Simulation summary

When a neutral Mo-on-Te antisite (Mo(Te)) (next to 3 W) in WMoSe2Te2 (P3m1, No. 156) (24-atom supercell, referenced to the pure elements) is calculated with rev-vdW-DF2, the defect formation enthalpy ΔHf is 4.1 eV.
When a neutral F vacancy (V(F)) in cubic AlF3 (32-atom supercell, F-rich conditions) is calculated with SevenNet-0+D3(BJ) (machine-learned potential), the defect formation enthalpy ΔHf is 6.2 eV.